Relaxed structures from a DFT study of Si on Ga's site next to interstitial H in GaP (F-43m)

They can include metastable forms, forms that only their symmetry keeps from distorting, and reference structures, such as a clean host or a free molecule. Many lattices were held, and may come from another functional. Learned potentials proposed many of the starting structures, and made any amorphous part.

A supercell with the defect (31 Ga, 1 H, 32 P and 1 Si atoms), relaxed in r2SCAN:
65
Lattice="0 0 10.9039 0 10.9039 0 -10.9039 0 0" pbc="T T T"
Ga -10.881 10.882 0
Si -5.166 5.166 0.286
H -4.281 4.281 1.171
P -9.544 1.365 1.366
P -4.101 1.37 1.351
P -6.873 4.081 1.371
P -1.37 4.101 1.351
P -9.554 6.831 1.352
P -4.081 6.872 1.371
P -1.365 9.544 1.365
P -6.83 9.554 1.353
Ga -8.186 0.004 2.731
Ga -2.738 0.012 2.714
Ga -5.472 2.725 2.727
Ga -0.014 2.737 2.715
Ga -8.217 5.481 2.727
Ga -2.725 5.471 2.727
Ga -5.483 8.214 2.728
Ga -0.004 8.186 2.731
P -6.816 1.345 4.107
P -1.371 1.37 4.082
P -9.544 4.086 4.087
P -4.101 4.101 4.082
P -6.825 6.823 4.084
P -1.345 6.816 4.107
P -9.541 9.541 4.095
P -4.087 9.543 4.087
Ga -0.007 0.007 5.445
Ga -8.186 2.721 5.448
Ga -2.738 2.737 5.44
Ga -5.458 5.458 5.445
Ga -2.72 8.186 5.448
Ga -10.882 5.452 5.474
Ga -8.18 8.18 5.465
Ga -5.452 10.882 5.473
P -9.541 1.357 6.815
P -4.087 1.364 6.812
P -6.83 4.099 6.801
P -1.365 4.087 6.812
P -4.099 6.83 6.801
P -6.803 9.507 6.849
P -1.357 9.541 6.815
P -9.505 6.803 6.85
Ga -5.482 2.724 8.141
Ga -2.725 5.482 8.141
Ga -2.72 0.004 8.17
Ga -0.004 2.721 8.17
Ga -8.114 5.464 8.241
Ga -5.465 8.116 8.24
Ga -10.889 8.18 8.176
Ga -8.18 10.891 8.176
P -1.345 1.345 9.539
P -6.824 1.368 9.533
P -9.554 4.1 9.525
P -4.081 4.081 9.484
P -1.368 6.824 9.532
P -4.099 9.554 9.525
P -9.504 9.506 9.553
P -6.657 6.658 9.698
Ga -5.458 0.007 10.897
Ga -8.216 2.725 10.875
Ga -2.724 2.724 10.884
Ga -0.007 5.459 10.897
Ga -8.113 8.115 10.891
Ga -2.725 8.215 10.874

A supercell with the defect (31 Ga, 1 H, 32 P and 1 Si atoms), relaxed in HSE06:
65
Lattice="0 0 10.9039 0 10.9039 0 -10.9039 0 0" pbc="T T T"
Ga -10.883 10.883 -0.001
Si -5.163 5.163 0.289
H -4.271 4.275 1.176
P -9.544 1.365 1.365
P -4.101 1.371 1.351
P -6.869 4.085 1.367
P -1.371 4.101 1.351
P -9.554 6.831 1.352
P -4.085 6.869 1.367
P -1.366 9.544 1.365
P -6.831 9.554 1.352
Ga -8.185 0.004 2.731
Ga -2.737 0.012 2.715
Ga -5.469 2.728 2.724
Ga -0.012 2.737 2.715
Ga -8.214 5.482 2.727
Ga -2.728 5.469 2.724
Ga -5.483 8.214 2.727
Ga -0.004 8.185 2.731
P -6.815 1.348 4.104
P -1.371 1.37 4.082
P -9.544 4.087 4.086
P -4.101 4.101 4.081
P -6.824 6.823 4.084
P -1.348 6.815 4.104
P -9.542 9.541 4.094
P -4.087 9.543 4.086
Ga -0.006 0.006 5.446
Ga -8.185 2.721 5.448
Ga -2.737 2.737 5.44
Ga -5.458 5.458 5.446
Ga -2.721 8.185 5.448
Ga -10.884 5.453 5.472
Ga -8.18 8.18 5.465
Ga -5.453 10.883 5.473
P -9.541 1.358 6.814
P -4.087 1.366 6.812
P -6.831 4.1 6.801
P -1.366 4.087 6.812
P -9.506 6.803 6.85
P -4.1 6.831 6.801
P -6.803 9.506 6.85
P -1.358 9.542 6.814
Ga -5.483 2.725 8.142
Ga -2.725 5.482 8.142
Ga -2.721 0.004 8.171
Ga -0.004 2.721 8.171
Ga -8.112 5.466 8.244
Ga -5.466 8.112 8.244
Ga -10.89 8.18 8.176
Ga -8.18 10.89 8.176
P -1.348 1.348 9.54
P -6.824 1.368 9.532
P -9.554 4.1 9.525
P -4.085 4.085 9.487
P -1.368 6.824 9.532
P -4.1 9.554 9.525
P -9.506 9.506 9.553
P -6.65 6.651 9.705
Ga -5.458 0.006 10.898
Ga -8.214 2.725 10.874
Ga -2.728 2.728 10.887
Ga -0.006 5.458 10.898
Ga -8.112 8.112 10.89
Ga -2.725 8.214 10.873

A supercell with the defect (31 Ga, 1 H, 32 P and 1 Si atoms), relaxed in PBEsol:
65
Lattice="0 0 10.9039 0 10.9039 0 -10.9039 0 0" pbc="T T T"
Ga -10.882 10.883 -0.001
Si -5.17 5.171 0.281
H -4.267 4.267 1.185
P -9.545 1.365 1.365
P -4.102 1.371 1.35
P -6.874 4.079 1.373
P -1.371 4.102 1.35
P -9.555 6.831 1.351
P -4.079 6.875 1.373
P -1.364 9.545 1.365
P -6.831 9.555 1.351
Ga -8.186 0.004 2.731
Ga -2.737 0.012 2.714
Ga -5.468 2.727 2.725
Ga -0.013 2.737 2.715
Ga -8.217 5.481 2.727
Ga -2.727 5.468 2.725
Ga -5.482 8.217 2.727
Ga -0.005 8.186 2.731
P -6.816 1.347 4.105
P -1.37 1.37 4.082
P -9.545 4.087 4.087
P -4.102 4.102 4.081
P -6.825 6.825 4.083
P -1.347 6.816 4.105
P -9.541 9.541 4.094
P -4.087 9.545 4.087
Ga -0.007 0.007 5.445
Ga -8.186 2.721 5.447
Ga -2.737 2.737 5.44
Ga -5.459 5.459 5.444
Ga -2.721 8.186 5.447
Ga -10.882 5.453 5.473
Ga -8.18 8.18 5.466
Ga -5.453 10.882 5.473
P -9.541 1.358 6.815
P -4.087 1.365 6.811
P -6.831 4.101 6.8
P -1.364 4.087 6.811
P -4.101 6.831 6.8
P -1.358 9.541 6.815
P -9.504 6.802 6.852
P -6.802 9.504 6.852
Ga -5.482 2.725 8.139
Ga -2.725 5.482 8.139
Ga -2.721 0.004 8.17
Ga -0.005 2.721 8.17
Ga -8.112 5.465 8.244
Ga -5.465 8.112 8.244
Ga -10.89 8.18 8.176
Ga -8.18 10.89 8.176
P -1.347 1.347 9.54
P -6.825 1.369 9.531
P -9.555 4.101 9.525
P -4.079 4.079 9.481
P -1.369 6.825 9.531
P -4.101 9.555 9.524
P -9.504 9.504 9.554
P -6.647 6.647 9.709
Ga -5.459 0.008 10.896
Ga -8.217 2.725 10.874
Ga -2.727 2.727 10.888
Ga -0.008 5.459 10.896
Ga -8.112 8.112 10.891
Ga -2.725 8.217 10.874

A supercell with the defect (31 Ga, 1 H, 32 P and 1 Si atoms), relaxed in RPBE:
65
Lattice="0 0 10.9039 0 10.9039 0 -10.9039 0 0" pbc="T T T"
Ga -10.88 10.88 -0.001
Si -5.168 5.168 0.284
H -4.274 4.274 1.178
P -1.372 4.102 1.35
P -9.556 6.832 1.35
P -6.833 9.556 1.35
P -9.544 1.366 1.365
P -4.102 1.371 1.35
P -6.873 4.086 1.365
P -4.086 6.874 1.366
P -1.365 9.544 1.365
Ga -8.186 0.005 2.731
Ga -2.738 0.014 2.714
Ga -5.472 2.728 2.724
Ga -0.014 2.738 2.714
Ga -8.217 5.484 2.726
Ga -2.729 5.472 2.724
Ga -5.484 8.217 2.726
Ga -0.005 8.186 2.731
P -6.815 1.345 4.107
P -1.37 1.37 4.082
P -9.544 4.087 4.086
P -4.102 4.102 4.081
P -6.824 6.824 4.082
P -1.346 6.815 4.106
P -9.541 9.541 4.095
P -4.087 9.544 4.086
Ga -0.007 0.007 5.445
Ga -8.186 2.721 5.447
Ga -2.738 2.738 5.438
Ga -5.459 5.459 5.444
Ga -2.721 8.186 5.447
Ga -10.88 5.453 5.475
Ga -8.18 8.18 5.466
Ga -5.453 10.88 5.476
P -9.541 1.357 6.815
P -4.087 1.366 6.812
P -6.833 4.102 6.8
P -1.365 4.087 6.812
P -4.102 6.833 6.8
P -1.357 9.541 6.815
P -9.5 6.801 6.856
P -6.801 9.5 6.856
Ga -5.484 2.726 8.139
Ga -2.726 5.484 8.138
Ga -2.721 0.005 8.169
Ga -0.005 2.721 8.17
Ga -10.89 8.18 8.176
Ga -8.18 10.89 8.176
Ga -8.106 5.467 8.25
Ga -5.467 8.106 8.25
P -1.345 1.345 9.541
P -6.824 1.369 9.532
P -9.556 4.102 9.523
P -4.086 4.086 9.482
P -1.369 6.824 9.532
P -4.102 9.556 9.523
P -9.5 9.5 9.555
P -6.634 6.634 9.722
Ga -5.459 0.008 10.897
Ga -8.217 2.726 10.872
Ga -2.729 2.728 10.883
Ga -0.008 5.459 10.897
Ga -8.106 8.106 10.889
Ga -2.726 8.217 10.872
